DFT results

When a Cd₅SSe₂Te₂(112̄0) slab (R3m) (4.5 Å thick film) is calculated with PET-OMAD-S+D3(BJ) (machine-learned potential), the specific surface energy is 0.4 J m-2.
When a Ni₂MnGa(100) slab (I4/mmm) (3.7 Å thick film) is calculated with DFT (PBE) (remark: doubtful: it includes the strain energy of another functional's geometry), the specific surface energy is 1.7 J m-2.
When a Ge₂N₂O(010) slab (Cmc2₁) (11.7 Å thick film) is calculated with PBE+D3 (remark: doubtful: it includes the strain energy of another functional's geometry), the specific surface energy is 1.6 J m-2.
We ran r2SCAN meta-GGA on a TaNbAsP(010) slab (Imm2) (5.1 Å thick film) and found that its specific surface energy is 2.7 J m-2.
We ran r2SCAN meta-GGA on a NiFe(100) slab (Pmmn) (3.8 Å thick film) (remark: doubtful: it includes the strain energy of another functional's geometry) and found that its specific surface energy is 2.4 J m-2.
When a VTaO₄(100) slab (Cmmm) (13.1 Å thick film) is calculated with PET-OMat-S (machine-learned potential), the specific surface energy is 1.3 J m-2.
We ran r2SCAN meta-GGA on a CrPAs(100) slab (C2/m) (10.9 Å thick film) (remark: doubtful: it includes the strain energy of another functional's geometry) and found that its specific surface energy is 1.3 J m-2.
When the (11-20) surface of CuPt-ordered InGaSb2 (R3m) (6.8 Å film) is calculated with PET-MAD-S 1.6+D3(BJ) (machine-learned potential), the specific surface energy is 0.6 J m-2.
When an ordered Ga₀.₂Al₀.₈P(100) slab (Imm2) (7.7 Å thick film) is calculated with PET-OMAD-S+D3(BJ) (machine-learned potential), the specific surface energy is 1.3 J m-2.
We ran PET-OMAD-S (machine-learned potential) on a W₂CO(112̄0) slab (P3m1) (7.3 Å thick film) and found that its specific surface energy is 0.9 J m-2.
We ran DFT (PBE) on a MnP-type nickel monosilicide(010) slab (6.8 Å thick film) and found that its specific surface energy is 1.8 J m-2.
We ran r2SCAN meta-GGA on the (101) surface of Th2Ag (I4/mcm) (6.8 Å film) and found that its specific surface energy is 1.3 J m-2.
We ran r2SCAN meta-GGA on a SrNi₂Ge₂(101) slab (I4/mmm) (11.5 Å thick film) (remark: doubtful: it includes the strain energy of another functional's geometry) and found that its specific surface energy is 1.1 J m-2.
We ran PET-OMat-S (machine-learned potential) on a Sc₄YN₅(100) slab (C2/m) (9.4 Å thick film) and found that its specific surface energy is 2.7 J m-2.
We ran PET-OMAD-S (machine-learned potential) on a tungsten digermanide(110) slab (I4/mmm) (11.7 Å thick film) and found that its specific surface energy is 1.7 J m-2.
When an In₂GaSb₃(100) slab (Imm2) (9.0 Å thick film) is calculated with AM05 (remark: doubtful: it includes the strain energy of another functional's geometry), the specific surface energy is 0.4 J m-2.
When a MgAg₂La(110) slab (Fm3̄m) (10.1 Å thick film) is calculated with r²SCAN+D4 (remark: doubtful: it includes the strain energy of another functional's geometry), the specific surface energy is 0.9 J m-2.
We ran PET-OMat-S (machine-learned potential) on the (100) surface of CoNiSi2 (P21) (8.8 Å film) and found that its specific surface energy is 1.8 J m-2.
We ran DFT (PBE) on an ordered ZnSe₀.₈Te₀.₂(100) slab (I4̄m2) (6.2 Å thick film) and found that its specific surface energy is 0.3 J m-2.
We ran PET-MAD-S 1.6 (machine-learned potential) on a RhCu₂(001) slab (I4/mmm) (21.8 Å thick film) and found that its specific surface energy is 1.8 J m-2.
We ran DFT (PBE) on a delta′-LiAl₃(311) slab (Pm3̄m) (12.1 Å thick film) and found that its specific surface energy is 1.0 J m-2.
When a Ta₂NbSi₆(001) slab (C222) (19.8 Å thick film) is calculated with DFT (PBE), the specific surface energy is 2.4 J m-2.
We ran DFT (PBEsol) on a MoSi₃C₄(112̄0) slab (P3m1) (6.2 Å thick film) and found that its specific surface energy is 2.4 J m-2.
We ran rSCAN on a hcp copper(0001) slab (6.4 Å thick film) (remark: doubtful: it includes the strain energy of another functional's geometry) and found that its specific surface energy is 1.5 J m-2. In experiments on Cu (Fm-3m), the mean surface energy is 1.7 J/m² (approximate, solid-vapour).
When the (0001) surface of rhombohedral Bi (R-3m) (3.9 Å film) is calculated with MACE-MPA-0 (machine-learned potential), the specific surface energy is 0.2 J m-2. When Bi (phase not stated) is measured, the mean surface energy is 0.55 J/m² (523 K).
We ran DFT (PBE) on a CuNbO₃(100) slab (C2/m) (10.2 Å thick film) and found that its specific surface energy is 0.3 J m-2.
When the (0001) surface of beta-Si3N4 (P63/m) (7.3 Å film) is calculated with r2SCAN meta-GGA, the specific surface energy is 3.1 J m-2. When Si3N4 (phase not stated) is measured, the mean surface energy is 1.8 J/m² (clean powder surface).
When a lithium iron dioxide(001) slab (I4₁/amd) (6.1 Å thick film) is calculated with MACE-MPA-0 (machine-learned potential), the specific surface energy is 0.8 J m-2.
We ran DFT (PBEsol) on an epsilon-Cu₃Sn(100) slab (Pmmn) (4.3 Å thick film) and found that its specific surface energy is 1.1 J m-2.
We ran r2SCAN meta-GGA on a gamma-molybdenum monocarbide(112̄0) slab (7.3 Å thick film) and found that its specific surface energy is 3.6 J m-2.
When a ThHg₂(112̄0) slab (P6₃/mmc) (4.8 Å thick film) is calculated with r2SCAN meta-GGA, the specific surface energy is 1.0 J m-2.
When an ordered Ta₀.₅Nb₀.₅P(100) slab (Imm2) (9.9 Å thick film) is calculated with PET-OMat-S (machine-learned potential), the specific surface energy is 2.6 J m-2.